the Bethe-Salpeter equation (on r2SCAN's bands, from G0W0's gap) run on rhombohedral Lu4 O9 Sr3 (R32) finished: calculated first bright exciton energy (based on the G0W0 gap) = 4.78 eV